{"formula": "Ti4CuN3", "sg": "#194", "xc": "r2SCAN meta-GGA", "L*": 82, "CIELAB a*": 2, "b* value": 8, "CIELAB chroma": 8}
{"formula": "Sr3Ag7Ga2", "sg": "R-3m", "xc": "r2SCAN meta-GGA", "L*": 89, "CIELAB a*": 0.00, "b* value": 4, "CIELAB chroma": 4}
{"formula": "Au2CaBa2", "sg": "#127", "xc": "r2SCAN meta-GGA", "L*": 84, "CIELAB a*": -5, "b* value": 9, "CIELAB chroma": 10}
{"formula": "Zn2Rh4FeZr", "sg": "#123", "xc": "r2SCAN meta-GGA", "L*": 78, "CIELAB a*": 1, "b* value": -3, "CIELAB chroma": 3}
{"formula": "La8AsP3Se4", "sg": "#166", "xc": "r2SCAN+rVV10", "L*": 54, "CIELAB a*": -10, "b* value": -9, "CIELAB chroma": 14}
{"formula": "Rh3TaSc2", "sg": "#65", "xc": "r2SCAN meta-GGA", "L*": 70, "CIELAB a*": 8, "b* value": 5, "CIELAB chroma": 10}
{"formula": "Au8Cu4La", "sg": "#139", "xc": "r2SCAN meta-GGA", "L*": 82, "CIELAB a*": 3, "b* value": 9, "CIELAB chroma": 9}
{"formula": "Au2Mg4Sr", "sg": "#136", "xc": "r2SCAN meta-GGA", "L*": 90, "CIELAB a*": -2, "b* value": 3, "CIELAB chroma": 3}
{"formula": "Co3Ga", "sg": "P63/mmc", "xc": "r2SCAN meta-GGA", "L*": 84, "CIELAB a*": -1, "b* value": 7, "CIELAB chroma": 7}
{"formula": "ZnIrRh6", "sg": "#12", "xc": "r2SCAN meta-GGA", "L*": 91, "CIELAB a*": 1, "b* value": 3, "CIELAB chroma": 3}
{"formula": "Mn5Ge", "sg": "#65", "xc": "r2SCAN meta-GGA", "L*": 76, "CIELAB a*": -2, "b* value": 2, "CIELAB chroma": 3}
{"formula": "AuNb5Ta6", "sg": "#71", "xc": "r2SCAN meta-GGA", "L*": 82, "CIELAB a*": 3, "b* value": 7, "CIELAB chroma": 8}
{"formula": "ZnRhTi2", "sg": "#123", "xc": "r2SCAN meta-GGA", "L*": 78, "CIELAB a*": 4, "b* value": 11, "CIELAB chroma": 12}
{"formula": "Y6Ge3AsS2", "sg": "#12", "xc": "r2SCAN meta-GGA", "L*": 64, "CIELAB a*": 3, "b* value": 1, "CIELAB chroma": 3}
{"formula": "PtPd6Hf", "sg": "#123", "xc": "r2SCAN meta-GGA", "L*": 81, "CIELAB a*": -3, "b* value": -1, "CIELAB chroma": 3}
{"formula": "ZnCu3La", "sg": "#107", "xc": "r2SCAN meta-GGA", "L*": 83, "CIELAB a*": 2, "b* value": 11, "CIELAB chroma": 11}
{"formula": "AuPdCaGe2", "sg": "#119", "xc": "r2SCAN meta-GGA", "L*": 73, "CIELAB a*": 5, "b* value": 3, "CIELAB chroma": 6}
{"formula": "RhNiCa2Ge2", "sg": "#115", "xc": "r2SCAN meta-GGA", "L*": 73, "CIELAB a*": 0.00, "b* value": 2, "CIELAB chroma": 2}
{"formula": "Ca2Pd3Al9", "sg": "Cmcm", "xc": "r2SCAN meta-GGA", "L*": 81, "CIELAB a*": 0.00, "b* value": 0.00, "CIELAB chroma": 0.00}
{"formula": "Ca2SrF", "sg": "#227", "xc": "r2SCAN+rVV10", "L*": 80, "CIELAB a*": -3, "b* value": 11, "CIELAB chroma": 11}
{"formula": "Ru5V4Ta", "sg": "#123", "xc": "r2SCAN meta-GGA", "L*": 82, "CIELAB a*": 0.00, "b* value": -3, "CIELAB chroma": 3}
{"formula": "CaNi2RhB", "sg": "P4/mmm", "xc": "r2SCAN meta-GGA", "L*": 81, "CIELAB a*": 2, "b* value": 7, "CIELAB chroma": 7}
{"formula": "Zr3Ni2IrAl3", "sg": "P-62m", "xc": "r2SCAN meta-GGA", "L*": 80, "CIELAB a*": -2, "b* value": 5, "CIELAB chroma": 5}
{"formula": "GaPd5As", "sg": "#123", "xc": "r2SCAN meta-GGA", "L*": 85, "CIELAB a*": -1, "b* value": 6, "CIELAB chroma": 6}
{"formula": "OsV8", "sg": "#139", "xc": "r2SCAN meta-GGA", "L*": 80, "CIELAB a*": -1, "b* value": 2, "CIELAB chroma": 3}
{"formula": "ZnRh6P4", "sg": "#187", "xc": "r2SCAN meta-GGA", "L*": 74, "CIELAB a*": 1, "b* value": -2, "CIELAB chroma": 2}
{"formula": "Si", "sg": "#206", "xc": "r2SCAN meta-GGA", "L*": 75, "CIELAB a*": -1, "b* value": -7, "CIELAB chroma": 7}
{"formula": "SnY6P3S2", "sg": "#12", "xc": "r2SCAN meta-GGA", "L*": 59, "CIELAB a*": 2, "b* value": -7, "CIELAB chroma": 7}
{"formula": "Zr2Nb2Au", "sg": "I4/mmm", "xc": "r2SCAN meta-GGA", "L*": 82, "CIELAB a*": 0.00, "b* value": 5, "CIELAB chroma": 5}
{"formula": "InAuPdMn", "sg": "#216", "xc": "r2SCAN meta-GGA", "L*": 76, "CIELAB a*": 23, "b* value": 20, "CIELAB chroma": 30}
{"formula": "Pt2BaGe", "sg": "#59", "xc": "r2SCAN meta-GGA", "L*": 78, "CIELAB a*": -2, "b* value": 14, "CIELAB chroma": 14}
{"formula": "ordered Hf0.25Zr0.75W2", "sg": "#160", "xc": "r2SCAN meta-GGA", "L*": 81, "CIELAB a*": -1, "b* value": -1, "CIELAB chroma": 1}